ωB97X-D3(BJ) gives the gas-phase addition of N2H4 to MoO2Cl2 to form MoO(NH2NH)(OH)Cl2 a Hirshfeld charge on Mo in the product of 0.82 e.
ωB97X-D3(BJ) predicts that the gas-phase addition MoO2I2 + HCl → MoO(OH)ClI2 has a Hirshfeld charge on Mo in the product of 0.76 e.